{"formula": "Ru(EtCp)2 adsorbed on Ru(0001) precovered with 7.5 NH per nm²", "case": "1.59 nm² cell", "xc": "r2SCAN+rVV10//rev-vdW-DF2", "remark": "the same calculation in rev-vdW-DF2 missed its lab check on clean surfaces; it binds differently on the clean surface", "change in adsorption energy from the clean surface (positive if weaker) [eV]": 0.51}
{"formula": "H2 adsorbed on Rh(111) with an H precoverage of 13.9 nm⁻²", "case": "1.01 nm² cell", "xc": "RPBE//rev-vdW-DF2", "remark": "the same calculation in rev-vdW-DF2 missed its lab check on clean surfaces; it may split as it lands", "change in adsorption energy from the clean surface (positive if weaker) [eV]": 0.30}
{"formula": "H2(ads) on Ir(111) with an initial acetylacetonate coverage of 1.9 per nm²", "case": "1.61 nm² cell, acac: acetylacetonate", "xc": "RPBE//rev-vdW-DF2", "remark": "the same calculation in rev-vdW-DF2 missed its lab check on clean surfaces; an adsorbed state may be short-lived; the clean surface's cell may differ in width", "change in adsorption energy from the clean surface (positive if weaker) [eV]": 0.00}
{"formula": "N2H4 on (CH3)3CN-precovered Mo(110) (2.9 (CH3)3CN/nm²)", "case": "1.75 nm² cell", "xc": "RPBE//rev-vdW-DF2", "remark": "the same calculation in rev-vdW-DF2 missed its lab check on clean surfaces; the clean surface's cell may differ in width", "change in adsorption energy from the clean surface (positive if weaker) [eV]": 1.22}
{"formula": "SiH2I2 adsorbed on Si-terminated PtSi(011) (axes b < a < c) precovered with 6.3 Cl per nm²", "case": "1.58 nm² cell", "xc": "rev-vdW-DF2", "remark": "this method missed its lab check on clean surfaces; the surface itself rearranges; it binds differently on the clean surface", "change in adsorption energy from the clean surface (positive if weaker) [eV]": 0.26}
{"formula": "CH3 on the Al/Ni-terminated (110) facet of NiAl after preadsorption of 2.4 Cp rings per nm²", "case": "1.64 nm² cell", "xc": "RPBE//rev-vdW-DF2", "remark": "the same calculation in rev-vdW-DF2 missed its lab check on clean surfaces; the search may have missed a lower arrangement of the layer; the clean surface's cell may differ in width", "change in adsorption energy from the clean surface (positive if weaker) [eV]": 0.24}
{"formula": "SiH3 on the Ni/Si-terminated (111) facet of NiSi after preadsorption of 1.9 Cp rings per nm²", "case": "1.54 nm² cell", "xc": "rev-vdW-DF2", "remark": "this method missed its lab check on clean surfaces; the clean surface's cell may differ in width", "change in adsorption energy from the clean surface (positive if weaker) [eV]": -0.02}
{"formula": "Ru(tmm)(CO)3 adsorbed on Al-terminated RuAl(100) precovered with 14.9 Al per nm²", "case": "1.61 nm² cell, tmm: trimethylenemethane", "xc": "optB88-vdW//rev-vdW-DF2", "remark": "the same calculation in rev-vdW-DF2 missed its lab check on clean surfaces; the surface itself rearranges; an adsorbed state may be short-lived; the layer is metastable; it binds differently on the clean surface", "change in adsorption energy from the clean surface (positive if weaker) [eV]": -0.25}
{"formula": "MoO2Cl2(ads) on Si-terminated t-MoSi2(112) (Cl precoverage = 8.1 nm⁻²)", "case": "1.24 nm² cell", "xc": "RPBE//rev-vdW-DF2", "remark": "the same calculation in rev-vdW-DF2 missed its lab check on clean surfaces; the surface itself rearranges; the layer rearranges into a higher form than its reference, and a lower one may exist; it may split as it lands; an adsorbed state may be short-lived; the layer has a lower arrangement that the search missed; may include a further rebuilding of the surface", "change in adsorption energy from the clean surface (positive if weaker) [eV]": 3.07}
{"formula": "AlH(CH3) adsorbed on Al-terminated θ-CuAl2(001) precovered with 2.2 acac per nm²", "case": "1.83 nm² cell, acac: acetylacetonate", "xc": "RPBE//rev-vdW-DF2", "remark": "the same calculation in rev-vdW-DF2 missed its lab check on clean surfaces; the surface itself rearranges; the layer has a lower arrangement that the search missed; the clean surface's cell may differ in width", "change in adsorption energy from the clean surface (positive if weaker) [eV]": 0.50}
{"formula": "atomic H on the Si-terminated C54-TiSi2(111) surface precovered with 15.4 Si atoms/nm²", "case": "1.82 nm² cell", "xc": "rev-vdW-DF2", "remark": "this method missed its lab check on clean surfaces; the surface itself rearranges; the layer rearranges into a lower form than its reference; the layer is metastable; the clean surface's cell may differ in width", "change in adsorption energy from the clean surface (positive if weaker) [eV]": -0.19}